Computed values

copper(I) antimonide in #225 by DFT (r2SCAN) → volume 14.7 Å³ per atom
TbCoSi3 in I4mm by r2SCAN, for the best-conducting or the mean polarisation (remark: above a zero of ε1 at 0.93 eV that is too damped to count) → energy of the lowest plasmon for the best-conducting or the mean polarisation 17.75 eV
Ca3Ge2As4 in #14 by DD-r2SCANH with spin-orbit coupling → calculated band gap 1.27 eV
Ag2SrLi2 in #123, (102) surface plane by DFT (r2SCAN) → surface energy 0.60 J/m²
Al2BiLaO6 in #44 by DFT (r2SCAN) (remark: without LO-TO splitting) → highest zone-center phonon 764 cm⁻¹
SnGa4S8 in #160 by HSEsol → electronic permittivity 6.86, lowest optical vibration at Γ 46 cm⁻¹, highest vibration at Γ, with the longitudinal shift 378 cm⁻¹
HoNiC2 in Amm2 by DFT (r2SCAN) → width of the hyperbolic range of photon energy 0.70 eV, chroma C* 10, lightness L* 69.5, redness a* 3, yellowness b* 9, least plasma energy over polarisations 1.93 eV
NiNb2Si2 in #71, (112) surface plane, no spin by DFT (r2SCAN) → work function 4.59 eV
NbTlTeO6 in #46 by DFT (r2SCAN) → bulk modulus 107 GPa
Bi2WO6 in C2/m, (40-1) surface by DFT (r2SCAN) → surface energy 0.62 J/m²
D023-Ga3Zr by DFT (LDA) → shear modulus 82 GPa, Young's modulus 199 GPa
BaAs2 in #7 by r2SCAN+rVV10 → density 5.40 g/cm³, energy above competing phases -3 meV/atom, cohesive energy 3.77 eV/atom
IrMgF6 in #148 by DFT (r2SCAN) → density 5.51 g/cm³, energy above competing phases -58 meV/atom, cohesive energy 4.25 eV/atom
VTiCrTe4 in #8, wavelength: 633, thickness: 10 by r2SCAN, for the best-conducting or the mean polarisation (remark: above a zero of ε1 at 5.90 eV that is too damped to count) → energy of the lowest plasmon for the best-conducting or the mean polarisation 17.64 eV
Ni3Rb4F10 in #139 by Boltzmann equation in the hybrid HSE06 (remark: without scattering by spins) → ratio of the best direction's lattice thermal conductivity to the worst's at 300 K by the Boltzmann equation in HSE06 2.13, lattice thermal conductivity in its worst direction at 300 K by the Boltzmann equation in HSE06 1.43 W/(m K), mean lattice thermal conductivity at 300 K by the Boltzmann equation in HSE06 2.50 W/(m K), mean lattice thermal conductivity in HSE06 at 300 K in grains of 20 nm 1.45 W/(m K)
MgFeAl6Si2O18B2 in #26 by r2SCAN+U → bulk modulus 155 GPa